First-principles data

Q: What does LAK on r2SCAN geometries give for an In atom (bonded to 5 O and 1 H; to 6 O without the defect; 2.01 Å from the defect) at an O vacancy holding one H (charge -1; as H on metal; the missing O was bonded to 2 In and 2 Zn; nearest metals Zn at 2.0 Å, In at 2.3 Å, In at 2.4 Å, Ga at 2.5 Å and Zn at 2.6 Å) in a-InGaZnO (In:Ga:Zn = 3:1:1) (remark: such values missed their lab check, which had only other elements; a learned potential made the glass; it may ionize in a larger cell; metals trap two of the electrons, and in HSE06 such forms are almost never as stable as charge +1)?
A: The quadrupole coupling C_Q of ¹¹⁵In is 159 MHz.

Task: estimate the DFT-r2SCAN result for an In atom (bonded to 4 O; to 5 O without the defect; 2.58 Å from the defect) at an O vacancy (charge 0; the missing O was bonded to 2 In and 1 Ga; nearest metals Ga at 1.2 Å, In at 1.8 Å, In at 2.6 Å, Ga at 3.3 Å and Zn at 3.6 Å) in low-density a-InGaZnO₄ (ρ = 5.53 g/cm³) (remark: such values missed their lab check, which had only other elements; a learned potential made the glass; the sign means little, as η is near 1).
Answer: quadrupole coupling C_Q of ¹¹⁵In -154 MHz and field-gradient asymmetry η 1

Task: estimate the DFT-r2SCAN result for an In atom (bonded to 5 O; 3.34 Å from the defect) at interstitial H (charge +1; as a hydroxyl; nearest metals Zn at 2.4 Å, Ga at 2.5 Å, In at 2.6 Å, In at 2.7 Å and In at 2.7 Å) in a-InGaZnO (In:Ga:Zn = 2:1:1) (remark: such values missed their lab check, which had only other elements; a learned potential made the glass).
Answer: quadrupole coupling C_Q of ¹¹⁵In 197 MHz and field-gradient asymmetry η 0.52

Task: estimate the HSE06 on r2SCAN geometries result for an In atom (bonded to 5 O; 3.16 Å from the defect) at interstitial H (charge -1; as H on metal; nearest metals In at 1.8 Å, In at 1.9 Å, In at 3.2 Å, In at 3.3 Å and In at 3.4 Å) in In₂O₃ in the amorphous phase (remark: such values missed their lab check, which had only other elements; a learned potential made the glass; usually not the lowest form at this charge; includes a lasting rearrangement of the glass).
Answer: quadrupole coupling C_Q of ¹¹⁵In 266 MHz

Task: estimate the LAK on r2SCAN geometries result for an In atom (bonded to 5 O; 3.67 Å from the defect) at interstitial H (charge -1; as H on metal; nearest metals Ga at 1.6 Å, Ga at 2.4 Å, Ga at 2.7 Å, Ga at 2.8 Å and Zn at 3.4 Å) in a-InGaZnO (In:Ga:Zn = 1:2:1) (remark: such values missed their lab check, which had only other elements; a learned potential made the glass; usually not the lowest form at this charge).
Answer: quadrupole coupling C_Q of ¹¹⁵In 86 MHz

Task: estimate the DFT-r2SCAN result for an In atom (bonded to 5 O; to 6 O without the defect; 2.69 Å from the defect) at an O vacancy (charge +2; the missing O was bonded to 3 In and 1 Zn; nearest metals Zn at 2.1 Å, In at 2.4 Å, In at 2.6 Å, In at 2.7 Å and Zn at 2.8 Å) in amorphous In-Zn oxide (In:Zn = 1:1) (remark: such values missed their lab check, which had only other elements; a learned potential made the glass; the sign means little, as η is near 1).
Answer: quadrupole coupling C_Q of ¹¹⁵In -169 MHz and field-gradient asymmetry η 0.94

Task: estimate the HSE06 on r2SCAN geometries result for an In atom (bonded to 6 O at 2.12 to 2.57 Å) in a-InGaZnO (In:Ga:Zn = 1:1:4) (defect-free, quenched sample 4) (remark: such values missed their lab check, which had only other elements; a learned potential made the glass).
Answer: quadrupole coupling C_Q of ¹¹⁵In 248 MHz

Task: estimate the DFT-r2SCAN result for an In atom (bonded to 6 O; 2.43 Å from the defect) at interstitial H (charge -1; as a hydroxyl; nearest metals In at 2.3 Å, In at 2.4 Å, In at 2.4 Å, In at 2.8 Å and In at 2.9 Å) in a-InGaZnO (In:Ga:Zn = 3:1:2) (remark: such values missed their lab check, which had only other elements; a learned potential made the glass; it may ionize in a larger cell; metals trap two of the electrons, and in HSE06 such forms are almost never as stable as charge +1).
Answer: quadrupole coupling C_Q of ¹¹⁵In -221 MHz and field-gradient asymmetry η 0.72

Task: estimate the LAK on r2SCAN geometries result for an In atom (bonded to 5 O; 3.56 Å from the defect) at an O vacancy holding two H (charge 0; as two H on metals; the missing O was bonded to 4 Ga; nearest metals Ga at 1.6 Å, Ga at 2.1 Å, Ga at 2.3 Å, Ga at 2.3 Å and Ga at 3.2 Å) in non-crystalline In-Ga oxide of metal composition In:Ga = 1:2 (remark: such values missed their lab check, which had only other elements; a learned potential made the glass).
Answer: quadrupole coupling C_Q of ¹¹⁵In -264 MHz

Task: estimate the HSE06 on r2SCAN geometries result for an In atom (with a share of the trapped electrons; neighbours O at 2.07, 2.11 and 2.16 Å; nearest metal In at 2.69 Å; 4.13 Å from the defect) at interstitial H (charge -1; as a hydroxyl; nearest metals In at 2.4 Å, In at 2.4 Å, In at 2.5 Å, In at 2.9 Å and Ga at 3.0 Å) in amorphous In-Ga-Zn oxide (In:Ga:Zn = 4:1:1) (remark: such values missed their lab check, which had only other elements; a learned potential made the glass; metals trap two of the electrons, and in HSE06 such forms are almost never as stable as charge +1; includes a lasting rearrangement of the glass).
Answer: quadrupole coupling C_Q of ¹¹⁵In -305 MHz and field-gradient asymmetry η 0.55

Q: What does HSE06 on r2SCAN geometries give for an In atom (bonded to 6 O; 3.57 Å from the defect) at an O vacancy holding one H (charge -1; as H on metal; the missing O was bonded to 1 In and 3 Zn; nearest metals Zn at 1.6 Å, Zn at 1.8 Å, In at 2.0 Å, Zn at 2.2 Å and Zn at 3.1 Å) in amorphous In-Ga-Zn oxide (In:Ga:Zn = 5:1:6) (remark: such values missed their lab check, which had only other elements; a learned potential made the glass; it may ionize in a larger cell; metals trap two of the electrons, and in HSE06 such forms are almost never as stable as charge +1)?
A: The quadrupole coupling C_Q of ¹¹⁵In is 153 MHz.

Task: estimate the DFT-r2SCAN result for an In atom (neighbours O at 2.11, 2.14, 2.14, 2.23 and 2.25 Å; nearest metal In at 2.96 Å; 3.76 Å from the defect) at an O vacancy (charge +2; the missing O was bonded to 4 In and 1 Ga; nearest metals Ga at 2.2 Å, In at 2.2 Å, In at 2.4 Å, In at 2.5 Å and In at 2.6 Å) in non-crystalline In-Ga oxide of metal composition In:Ga = 3:1 (remark: such values missed their lab check, which had only other elements; a learned potential made the glass; includes a lasting rearrangement of the glass; the sign means little, as η is near 1).
Answer: quadrupole coupling C_Q of ¹¹⁵In -204 MHz and field-gradient asymmetry η 0.95

Task: estimate the LAK on r2SCAN geometries result for an In atom (neighbours O at 2.03, 2.12, 2.18 and 2.24 Å; H at 1.86 Å; nearest metal Zn at 2.83 Å; 1.86 Å from the defect) at an O vacancy holding one H (charge +1; as H on metal; the missing O was bonded to 4 In; nearest metals In at 1.9 Å, In at 2.2 Å, In at 2.5 Å, Zn at 2.9 Å and In at 2.9 Å) in amorphous In-Zn oxide (In:Zn = 1:2) (remark: such values missed their lab check, which had only other elements; a learned potential made the glass).
Answer: quadrupole coupling C_Q of ¹¹⁵In -208 MHz and field-gradient asymmetry η 0.62

Task: estimate the HSE06 on r2SCAN geometries result for an In atom (bonded to 5 O; to 6 O without the defect; 2.55 Å from the defect) at an O vacancy (charge 0; the missing O was bonded to 1 In and 2 Ga; nearest metals Ga at 1.3 Å, Ga at 1.7 Å, In at 2.5 Å, Ga at 3.1 Å and Ga at 3.4 Å) in amorphous In-Ga-Zn oxide (In:Ga:Zn = 1:4:1) (remark: such values missed their lab check, which had only other elements; a learned potential made the glass).
Answer: quadrupole coupling C_Q of ¹¹⁵In 278 MHz

Task: estimate the LAK on r2SCAN geometries result for an In atom (bonded to 6 O; 3.24 Å from the defect) at interstitial H (charge +1; as a hydroxyl; nearest metals Ga at 2.5 Å, Ga at 2.5 Å, In at 2.6 Å, Ga at 2.7 Å and In at 3.1 Å) in a-InGaZnO (In:Ga:Zn = 2:2:1) (remark: such values missed their lab check, which had only other elements; a learned potential made the glass).
Answer: quadrupole coupling C_Q of ¹¹⁵In -230 MHz

Task: estimate the LAK on r2SCAN geometries result for an In atom (neighbours O at 2.12, 2.15, 2.16, 2.22, 2.38 and 2.63 Å; nearest metal Ga at 3.00 Å; 2.86 Å from the defect) at an O vacancy (charge +2; the missing O was bonded to 3 In; nearest metals In at 2.4 Å, In at 2.6 Å, In at 2.9 Å, In at 2.9 Å and Zn at 3.2 Å) in a-InGaZnO (In:Ga:Zn = 10:1:1) (remark: such values missed their lab check, which had only other elements; a learned potential made the glass; the sign means little, as η is near 1).
Answer: quadrupole coupling C_Q of ¹¹⁵In -193 MHz and field-gradient asymmetry η 0.91